With hybrid DFT (HSE06), we obtain for neutral V<sub>Ga</sub> in rhombohedral Ba<sub>2</sub>GaAl [R3m, no. 160] (28-atom supercell, elemental reference states) (remark: doubtful: it includes the strain energy of another functional's geometry) a formation energy of 2.40 eV.

With DFT (LDA), we obtain for a neutral O vacancy (next to 2 Ti) in tetragonal BaTiO3 [P4mm] (30-atom cell, from the pure elements) (remark: doubtful: it includes the strain energy of another functional's geometry) a formation energy of 6.13 eV.

Calculations on neutral V<sub>In</sub> (4-fold site) in rhombohedral LaPdAg<sub>2</sub>In<sub>4</sub> [R-3m, no. 166] (32-atom supercell, elemental reference states) with r2SCAN+D3(BJ)-ATM yield a formation energy of 0.97 eV.

Calculations on neutral V<sub>Nb</sub> (8-fold site) in monoclinic Nb<sub>2</sub>Te<sub>3</sub> [P2<sub>1</sub>/m, no. 11] (supercell of 30 atoms, under tellurium-rich conditions) with DFT (r2SCAN) yield a formation energy of -0.18 eV.

With r2SCAN+SOC, we obtain for neutral V<sub>La</sub> (6-fold site) in rhombohedral La<sub>8</sub>As<sub>3</sub>P<sub>3</sub>N [R-3m, no. 166] (30-atom supercell, elemental reference states) (remark: doubtful: it includes the strain energy of another functional's geometry) a formation energy of 5.49 eV.

With DFT-PBEsol, we obtain for neutral Al<sub>As</sub> (next to 6 In) in rhombohedral In<sub>3</sub>AlAs<sub>4</sub> [R-3m, no. 166] (32-atom supercell, elemental reference states) (remark: doubtful) a formation energy of 0.76 eV.

Calculations on neutral Mo<sub>Zr</sub> (site 1 of 2) in triclinic Zr<sub>2</sub>TaMoC<sub>4</sub> [P1, no. 1] (32-atom supercell, elemental reference states) with DFT (r2SCAN) yield a formation energy of 2.17 eV.

Calculations on neutral V<sub>Te</sub> (site 3 of 5) in monoclinic Sn<sub>2</sub>Ge<sub>4</sub>SeTe<sub>5</sub> [Pm, no. 6] (24-atom supercell, elemental reference states) with PET-MAD-S 1.6 (machine-learned potential) yield a formation energy of 1.49 eV.

Calculations on neutral V<sub>Ga</sub> in trigonal Sc<sub>3</sub>NiGa<sub>3</sub>Si<sub>2</sub> [P31m, no. 157] (27-atom supercell, elemental reference states) with DFT (r2SCAN) yield a formation energy of 1.32 eV.

Calculations on neutral Se<sub>S</sub> (site 2 of 5) in rhombohedral HgZn<sub>6</sub>S<sub>5</sub>Se<sub>2</sub> [R3m, no. 160] (42-atom supercell, elemental reference states) with hybrid DFT (HSE06) (remark: doubtful: it includes the strain energy of another functional's geometry) yield a formation energy of 0.24 eV.

With rev-vdW-DF2, we obtain for a neutral Al-on-Sc antisite in ScCoAl5 [P4/mmm] (28-atom cell, from the pure elements) (remark: doubtful: it includes the strain energy of another functional's geometry) a formation energy of 2.87 eV.

Calculations on neutral Ga<sub>Si</sub> (site 3 of 3) in tetragonal Sr<sub>2</sub>Pt<sub>3</sub>GaSi<sub>4</sub> [P-4m2, no. 115] (30-atom supercell, elemental reference states) with DFT (r2SCAN) yield a formation energy of -0.11 eV.

With DFT (r2SCAN), we obtain for a neutral Pd vacancy (site 3 of 5) in MgSc3Pd12 [P4/mmm] (32-atom cell, from the pure elements) a formation energy of 1.73 eV.

With LAK, we obtain for neutral Vac<sub>Mo</sub> (site 1 of 5) in orthorhombic Ti<sub>2</sub>VMo<sub>5</sub>N<sub>4</sub> [Pmm2, no. 25] (24-atom supercell, elemental reference states) (remark: doubtful: it includes the strain energy of another functional's geometry) a formation energy of 1.93 eV.

With DFT (LDA), we obtain for neutral Cu<sub>i</sub> in monoclinic ScMnF<sub>5</sub> [C2/c, no. 15] (28-atom supercell, elemental reference states) (remark: doubtful: it includes the strain energy of another functional's geometry) a formation energy of 2.60 eV.

Calculations on neutral Hf<sub>Mo</sub> in monoclinic HfTiMoSi<sub>6</sub> [P2, no. 3] (36-atom supercell, elemental reference states) with r2SCAN+SOC (remark: doubtful: it includes the strain energy of another functional's geometry) yield a formation energy of 0.07 eV.

Calculations on neutral Ti<sub>Cu</sub> in cubic TiRhCuSn [F-43m, no. 216] (32-atom supercell, elemental reference states) with DFT (r2SCAN) yield a formation energy of -0.53 eV.

With r2SCAN+rVV10, we obtain for neutral Mo<sub>Se</sub> (site 2 of 3) in trigonal Mo<sub>2</sub>Se<sub>3</sub>Te [P3m1, no. 156] (24-atom supercell, elemental reference states) a formation energy of 5.06 eV.

With DFT (r2SCAN), we obtain for a neutral Mn-on-Co antisite (next to 2 Co, 4 Mn and 6 Ni) in Mn3Co4Ni5 [Amm2] (24-atom cell, from the pure elements) (remark: doubtful) a formation energy of -0.11 eV.

With DFT-PBEsol, we obtain for a neutral N interstitial in Y3N2 [R-3m] (35-atom cell, N-rich) a formation energy of -3.18 eV.

With r2SCAN+SOC, we obtain for neutral V<sub>Sc</sub> (9-fold site) in orthorhombic Sc<sub>5</sub>Rh<sub>2</sub>Au [Fmmm, no. 69] (32-atom supercell, elemental reference states) (remark: doubtful: it includes the strain energy of another functional's geometry) a formation energy of 2.19 eV.

With DFT-PBEsol, we obtain for neutral V<sub>Sn</sub> in hexagonal URhSn [P-62m, no. 189] (27-atom supercell, elemental reference states) a formation energy of 2.62 eV.

Calculations on neutral V<sub>S</sub> (site 2 of 2) in rhombohedral HgZn<sub>5</sub>S<sub>4</sub>Te<sub>2</sub> [R3, no. 146] (24-atom supercell, elemental reference states) with DFT (LDA) (remark: doubtful: it includes the strain energy of another functional's geometry) yield a formation energy of 3.14 eV.

With rev-vdW-DF2, we obtain for neutral Ge<sub>Rh</sub> (site 1 of 3) in tetragonal La<sub>2</sub>Rh<sub>4</sub>Ge<sub>3</sub>Si [P-4m2, no. 115] (40-atom supercell, elemental reference states) (remark: doubtful: it includes the strain energy of another functional's geometry) a formation energy of 1.46 eV.